With HSE06, we obtain for a (100)-oriented surface of tetragonal ZrTa2Si2 (space group P4/mbm) (film 10.3 angstroms in thickness) a calculated bandgap of 0.00 eV.

With HSEsol, we obtain for an atomically thin sheet of monoclinic AuPS2 (space group Pm) (2 ML) a calculated bandgap of 1.42 eV.